## Y2ScHfP4 in P2/m
DFT (r2SCAN) results
average QTAIM atomic volume of Y: 14.6 Å³
average QTAIM atomic volume of Sc: 10.7 Å³
average QTAIM atomic volume of Hf: 13.6 Å³
average QTAIM atomic volume of P: 27.4 Å³

## orthorhombic Cs1 H2 Pd1 in Cmcm
DFT (r2SCAN) results
magnitude of CQ(Pd): 288 MHz
highest zero-field quadrupole resonance frequency of the Pd nuclei: 80.4 MHz
H-site Vzz: -0.52 ×10²¹ V/m²
EFG asymmetry (H): 0.40
magnitude of CQ(H): 0.036 MHz
highest zero-field quadrupole resonance frequency of the H nuclei: 0.030 MHz